Simulation summary

When the reaction SiH2(NEt2)2 → C8H21N2Si* + H* (by C-H scission; SiH2(NEt2)2 = bis(diethylamino)silane) at a full inhibitor layer of (dimethylamino)trimethylsilane (bound by SiMe3(NMe2) → SiC5H14N* + ½ H2; 2.0 per nm²) on Mo (110), bare (supercell area of 1.54 nm²) is calculated with r2SCAN+rVV10 (remark: the inhibitors move aside, over an unknown barrier), the Bader net atomic charge of the reacting Mo at the saddle point is 0.23 e, the Bader net atomic charge of the reacting C at the saddle point is -0.23 e and the Bader net atomic charge of the reacting H at the saddle point is -0.15 e.